Simulation summary

PBEsol on HSE06 geometries predicts that a nearest-neighbor Ga_Si–Cu_i pair in α-quartz SiO2 (charge +1, spin 1/2, about C1 symmetry, nucleus: O with 1 Si at 1.64 Å, 1 Ga at 1.90 Å and 1 Cu at 1.97 Å, 1.97 Å from the atom with the most spin) has an isotropic hyperfine interaction with the oxygen-17 nucleus of -44.8 MHz, a ¹⁷O dipolar hyperfine coupling T (A∥ = a_iso + 2T) of -19.1 MHz, an electric quadrupole interaction constant eQV_zz/h of O-17 of 5.41 MHz and a site spin magnetisation (Voronoi-cell integration) of 0.114 electrons.

DD-PBE0 on HSE06 geometries gives Ru_Al in α-Al2O3 in R-3c, No. 167 (charge +1, spin 1, about C1 symmetry, nucleus: O with 3 Al at 1.88 to 2.05 Å and 1 Ru at 1.99 Å, 1.99 Å from the atom with the most spin) an isotropic hyperfine interaction with the oxygen-17 nucleus of -1.65 MHz, a ¹⁷O dipolar hyperfine coupling T (A∥ = a_iso + 2T) of -3.68 MHz, an electric quadrupole interaction constant eQV_zz/h of O-17 of 3.56 MHz and a site spin magnetisation (Voronoi-cell integration) of 0.029 electrons.

PBEsol on HSE06 geometries predicts that a nearest-neighbor Cl_O–V_O pair in monoclinic ZrO2 (charge 0, spin 1/2, on the O site with 3 Zr at a mean 2.09 Å and the O site with 3 Zr at a mean 2.09 Å, about C1 symmetry, nucleus: O with 4 Zr at 2.14 to 2.27 Å, 3.78 Å from the atom with the most spin) has an isotropic hyperfine interaction with the oxygen-17 nucleus of -0.23 MHz, a ¹⁷O dipolar hyperfine coupling T (A∥ = a_iso + 2T) of -2.37 MHz, an electric quadrupole interaction constant eQV_zz/h of O-17 of -0.45 MHz and a site spin magnetisation (Voronoi-cell integration) of 0.029 electrons.

r2SCAN on HSE06 geometries gives a nearest-neighbor F_O–N_O pair in polar orthorhombic HfO2 in Pca21, No. 29 (charge +1, spin 1/2, on the O site with 3 Hf at a mean 2.10 Å and the O site with 3 Hf at a mean 2.10 Å, about C1 symmetry, nucleus: O with 4 Hf at 2.12 to 2.24 Å, 2.79 Å from the atom with the most spin) (remark: the electron may be partly the host's own; in a test radical the isotropic part was over 25% off the all-electron value) an isotropic hyperfine interaction with the oxygen-17 nucleus of -10.8 MHz and a ¹⁷O dipolar hyperfine coupling T (A∥ = a_iso + 2T) of -4.38 MHz.

HSE gives Sc on Hf's site next to Ti on Hf's site in HfZrO4 in Pc (polar orthorhombic phase, Hf and Zr in alternate (001) planes, charge 0, spin 1/2, about C1 symmetry, nucleus: O with 1 Ti at 1.86 Å, 1 Zr at 2.26 Å and 1 Hf at 2.41 Å, 2.4 Å from the atom with the most spin) (remark: a lower, rearranged state exists) an isotropic hyperfine interaction with the oxygen-17 nucleus of -26.0 MHz, a ¹⁷O dipolar hyperfine coupling T (A∥ = a_iso + 2T) of -27.1 MHz, a site spin magnetisation (Voronoi-cell integration) of 0.164 electrons, a s-orbital spin population in the atom's PAW sphere of 0.004 electrons and a spin-up minus spin-down p occupation in the atom's PAW sphere of 0.145 electrons.